Computed values

GeHfPd (F-43m)
functional: GGA-PBEsol
wavenumber of the lowest-lying optical phonon at the Brillouin zone centre (negative if imaginary): 171.7 cm^-1
mean electronic dielectric constant ε_∞: 18.52
average lattice thermal conductivity at 300 K: 17.89 W m-1 K-1
Tr(κ_L)/3 at 300 K with zero isotopic mass variance: 18.41 W m-1 K-1
long-wavelength index of refraction (isotropic average): 4.304
optical anisotropy Δn (n_e − n_o): 0.000

CuLa2RuZn4 (Amm2)
functional: PET-MAD-S 1.6 (machine-learned potential)
isotropic shear modulus μ (Hill approximation): 22.81 GPa
Hill-averaged Young's modulus: 62.07 GPa
polycrystalline Poisson's ratio ν (Hill average): 0.360
v_L (polycrystal): 3.715 km s⁻¹
transverse acoustic velocity v_T in polycrystalline form: 1.735 km s⁻¹
Debye temperature from elastic constants: 216.9 K

CoPdRh2 (I-4m2)
functional: DFT-LDA
remark: doubtful: it includes the strain energy of another functional's geometry
E_f: 0.17 eV/atom

CdTl2Cl2 (I4/mmm)
functional: OFR2
E_f: -0.64 eV/atom

PbSeSn4Te4 (I4mm)
functional: r2SCAN meta-GGA
remark: doubtful: the gap is so narrow that the bands may be inverted
conduction-band effective mass: 0.20 m_0

AlC4Hf2Zr (Pmmm)
functional: vdW-DF-C09
mean atomic volume: 12.0 A^3/atom

BrClSe2V2 (Pm)
functional: rVV10
total magnetic moment per atom: 0.67 Bohr magnetons per atom

CaFH3K2 (Immm), -1% (001) biaxial strain
functional: DD-r2SCANH
computed energy band gap: 6.42 eV